DFT results

r2SCAN on r2SCAN+rVV10 geometries predicts that an O atom (in HMnO; bonded to H and Mn; accepting an H bond from O) of the adsorbed product of the step O-Mn(EtCp)* + H2O → O-Mn(OH)* + EtCpH (earlier: Mn(EtCp)2 binds at O-H and loses EtCp as EtCpH) on silanol-terminated SiO2 (α-cristobalite, (101) face) with 4.9 single ≡Si–OH sites per nm² (surface coverage 0.61 nm⁻²) (remark: the product may have lower forms) has a Bader charge of O (ground state) of -1.30 e, a Bader charge of O (with the core hole, counting its charge) of -0.77 e and an adsorbate's gain of Bader electrons with the core hole (which overstates the charge transfer) of 0.22.
r2SCAN on r2SCAN+rVV10 geometries gives a surface O atom (bonded to 2 Al, and to B of the adsorbate; 0.3 Å above the adsorbate-free surface's top heavy atom) beside the adsorbed product of the step BCl3 → BCl2* + Cl* on clean (0001) face of Al2O3 in the alpha phase (surface coverage 0.73 nm⁻²) (remark: the product may have lower forms) a Bader charge of O (ground state) of -1.63 e and a Bader charge of O (with the core hole, counting its charge) of -0.96 e.